First-principles data

Within r2SCAN, Ga$_{4}$GeSb$_{2}$Se (I$\bar{4}$2m, No. 121) is found to have a low-frequency dielectric constant of 17.7.